normal Si-Si bond with added hydrogen near the Si(001)/SiO2 interface in model 2, 1.9 Å into the Si from interface 1
functional: HISS
remark: one site in one model; the passivant doesn't stay bonded at the defect; the defect moves or rebonds away from this site; includes a wider rearrangement of the stack; the same calculation in HSE06 missed its lab check
(+1/0) charge transition level above the Si VBM: 0.75 eV
(0/-1) charge transition level above the Si VBM: 1.40 eV

V_O near the interfaces of a Hf0.5Zr0.5O2/SiO2 bilayer on Si(001), 2.6 Å into the amorphous SiO2 from interface 3, the second interface of SiO2 with Hf0.5Zr0.5O2, at a site bonded to 1 Hf + 1 Si
functional: r²SCAN
remark: one site in one model; the same calculation in HSE06 missed its lab check
(+1/0) charge transition level above the Si VBM: 0.16 eV

near-interfacial V_Si center in a HfO2-on-Si(001) stack, 4.6 Å into the Si from interface 1, the upper (001) face of Si against HfO2, at a site bonded to 4 Si
functional: TASK
remark: one site in one model; one charge is only metastable; the defect moves or rebonds away from this site; not converged with the cell's size; the same calculation in HSE06 missed its lab check
(-1/-2) charge transition level above the Si VBM: 1.12 eV

V_O near the interfaces of a HfO2/SiO2 bilayer on Si(001), 1.3 Å into the amorphous SiO2 from interface 4, the lower (001) face of Si against SiO2, at a site bonded to 2 Si
functional: HISS
remark: one site in one model; a metastable level in HSE06; the same calculation in HSE06 missed its lab check
(+2/+1) charge transition level above the Si VBM: 0.27 eV

Si4O5N2 on Si(001), Si dangling bond (backed by three Si, a centre of the Pb family) with added S near the interface, 0.9 Å into the Si from interface 1
functional: HSE06
remark: one site in one model; one charge is only metastable; a lower structure may be missing; the passivant also bonds to other atoms; a nearby site is lower; a lower state of another sort isn't counted; includes a wider rearrangement of the stack; this method missed its lab check
(+1/0) charge transition level above the Si VBM: 1.62 eV

interstitial H near the Si3N4/Si(001) interface, 0.3 Å into the Si from interface 2, bonded to 1 N at charge +1, bonded to 1 N at charge -1
functional: HISS
remark: one site in one model; the H stays a proton, with its electrons on the stack's own atoms; the same calculation in HSE06 missed its lab check
(+1/0) charge transition level above the Si VBM: 0.96 eV

missing germanium atom near the interface of pseudomorphic Si0.75Ge0.25 on Si(001), 0.7 Å into the Si0.75Ge0.25 from interface 1, at a site bonded to 4 Si
functional: HSE06
remark: one site in one model; one charge is only metastable; a nearby site is lower; a lower state of another sort isn't counted; this method missed its lab check
(+1/0) charge transition level above the Si VBM: 0.09 eV
CTL (+1/0) depth below the Si CBM: 1.04 eV

Al2O3/Si(001) interface with a nearby oxygen vacancy, 3.8 Å into the amorphous Al2O3 from interface 2, the lower (001) face of Si against Al2O3, at a site bonded to 3 Al
functional: r²SCAN
remark: one site in one model; includes a wider rearrangement of the stack; not converged with the cell's size; an unsure charge correction; a lower structure may be missing; the same calculation in HSE06 missed its lab check
(+2/0) charge transition level above the Si VBM: 0.20 eV

interstitial H near the interface of fully strained Si0.5Ge0.5 on Si(001), 4.2 Å into the Si0.5Ge0.5 from interface 1, bonded to 2 Si at charge +1, bonded to 1 Si at charge -1
functional: HSE06
remark: one site in one model; a metastable level; this method missed its lab check
(0/-1) charge transition level above the Si VBM: 0.56 eV
CTL (0/-1) depth below the Si CBM: 0.57 eV

an N dangling bond (backed by two Si) with added H near the interface of Si2N2O on Si(001), 0.4 Å into the amorphous Si2N2O from interface 1
functional: HSE06
remark: one site in one model; one charge is only metastable; a lower structure may be missing; this method missed its lab check
(+1/0) charge transition level above the Si VBM: -0.53 eV

silicon dangling bond with two Si neighbors and one O neighbor, near the interface of an Al2O3/SiO2 bilayer on Si(001), 0.6 Å into the Si from interface 1, the upper (001) face of Si against SiO2
functional: HISS
remark: one site in one model; one charge is only metastable; the same calculation in HSE06 failed its lab check
(0/-1) charge transition level above the Si VBM: 1.48 eV